Simulation summary

crystal & space group & functional & result \\
\hline
Na3LiBr4 & P-43m & PBEsol & total (electronic + ionic) dielectric constant 4.2 \\
trigonal MgHg$_2$PAs & P3m1 & TPSS & density of states within about 0.2 eV of the Fermi energy 0.244 states/eV per atom \\